PBE0@PBE predicts that rhombohedral ZnCdTe$_{2}$(11$\bar{2}$0) [R3m] (9.0 Å film) has a calculated E$_{g}$^dir of 2.932 eV.